Simulation summary

We ran vdW-DF-C09 on Re substituting for Co in Co2AlSi2 [P-3m1] (1 in 12) and found that its density of states within about 0.4 eV of the Fermi energy is 0.403 states/eV per atom.

When Hg substituting for In in Au4InSn2 [Pbam] (1 in 4) is calculated with v2-sregTM (remark: doubtful), the density of states within about 0.4 eV of the Fermi energy is 0.308 states/eV per atom.

When a neutral O interstitial in Ti2SiAs3 [P-4m2] (24-atom cell) is calculated with r²SCAN-L, the density of states within about 0.4 eV of the Fermi energy is 0.343 states/eV per atom.

When P substituting for Si (site 4 of 4) in WSi4C5 [R3m] (1 in 16) is calculated with r²SCAN (remark: doubtful: the cells may differ in a second way, such as a distortion that only some of them made, so their differences needn't come from the stated change), the density of states within about 0.4 eV of the Fermi energy is 0.213 states/eV per atom.

When As incorporated on the Ge sublattice (As_Ge) (5-fold site) in Ca2Ge3InIr4 [C222, No. 21] (1 in 9) is calculated with optB88-vdW, the density of states within about 0.4 eV of the Fermi energy is 0.402 states/eV per atom.

We ran GGA-PBEsol on P2Sn [Pa-3, No. 205] and found that its density of states within about 0.4 eV of the Fermi energy is 0.236 states/eV per atom.

We ran GGA-PBEsol on Fe incorporated on the Pd sublattice (Fe_Pd) in In3Pd2 [P-3m1, No. 164] (1 in 12) (remark: doubtful) and found that its density of states within about 0.4 eV of the Fermi energy is 0.372 states/eV per atom.

We ran HSE on La2MnIr3P4 [P-4m2] and found that its density of states within about 0.4 eV of the Fermi energy is 0.324 states/eV per atom.

We ran DFT-LDA on Ti incorporated on the Zr sublattice (Ti_Zr) in PdTe4Zr [P-3m1, No. 164] (1 in 4) and found that its density of states within about 0.4 eV of the Fermi energy is 0.533 states/eV per atom.

When Ge3La2MnRh4 [P-4m2, No. 115] is calculated with r²SCAN+rVV10 (remark: not the ground state), the density of states within about 0.4 eV of the Fermi energy is 0.550 states/eV per atom, the spin polarization near EF is -4.41 % and the max. atomic spin moment ms is 3.989 Bohr magnetons.

We ran GGA-PBEsol on a neutral Mg monovacancy (V_Mg) in C2MgZr3 [P6_3/mmc, No. 194] (36-atom cell) and found that its density of states within about 0.4 eV of the Fermi energy is 0.545 states/eV per atom.

When Cd incorporated on the In sublattice (Cd_In) in Cr2InSe4 [I4_1/amd, No. 141] (1 in 4) is calculated with AM05, the density of states within about 0.4 eV of the Fermi energy is 0.324 states/eV per atom, the spin polarization near EF is 36.18 %, the net spin magnetic moment per cell is 25.54 Bohr magnetons and the max. atomic spin moment ms is 3.154 Bohr magnetons.